compound; symmetry; case; theory; remark; result
Ba1 S1 Sr1 Te1; R3m; -; optB88-vdW; -; ΔH_f -2.22 eV per atom
CsAlBiH; P3m1; -; r2SCAN+D3(BJ)-ATM; doubtful; static ε_r 10.9
Ag2 Cd1 Te4 V1; I-42m; -1% uniaxial strain parallel to [001]; SevenNet-0 (machine-learned potential); -; "energy difference ΔE with respect to the unstrained lattice 0.125 meV atom⁻¹; uniaxial stress (tension positive) -0.124 GPa"
Mg2 S1 Te1; R3m; -; DFT-PBEsol; -; ΔH_f -1.06 eV per atom